Computed values

Calculations on TaPd7 (space group I4/mmm) (+3% biaxial strain in the (110) plane, other dimensions held) with r2SCAN meta-GGA (remark: doubtful) yield an energy difference ΔE with respect to the unstrained lattice of 34.91 meV atom⁻¹.